According to HSE06@PBE, defect chalcopyrite CdGa2Te4 (space group I-4) has a theoretical smallest direct gap of 1.669 eV.
According to MS2, Sc2BiAlO6 (space group R3) (+6.75% shear strain between [11-20] and [0001]) has a theoretical smallest direct gap of 2.633 eV.
According to HSE, Cu2K2SeTe (space group P4mm) has a theoretical smallest direct gap of 1.516 eV.
At the GGA-PBE level, dicesium tin hexaiodide double perovskite shows a theoretical smallest direct gap of 0.259 eV.
At the HSE level, Al2In2P3As (space group Pm) (keeping the In2Al2P3Sb lattice) shows a theoretical smallest direct gap of 1.533 eV.
According to HSE, Hf3TiO8 (space group P-4m2) has a theoretical smallest direct gap of 3.792 eV.
When RbCl (Fm-3m) is measured, the band gap is 8.3 eV. At the SCAN level, rock-salt RbCl (space group Fm-3m) shows a theoretical smallest direct gap of 5.554 eV.
According to PBE0@PBE, BaCa2Sn3O9 (space group P4/mmm) has a theoretical smallest direct gap of 4.703 eV.
At the r²SCAN level, SiGe (space group R3m) (+0.5% biaxial strain in the (11-20) plane) shows a theoretical smallest direct gap of 0.971 eV.
According to HSE06@PBE, SnGe4Te5 (space group Cm) has a theoretical smallest direct gap of 0.784 eV.
At the HSE06@PBE level, SnSi11 (space group Cm) shows a theoretical smallest direct gap of 1.140 eV.
At the r²SCAN level, a two-dimensional structure of germanium(II) telluride (GeTe) shows a theoretical smallest direct gap of 1.022 eV.